| Compound | Symmetry | Case | Functional | Work function [eV] |
|---|---|---|---|---|
| KNi2P4 (101) surface | I4/mmm, #139 | no spin | r2SCAN meta-GGA | 3.04 |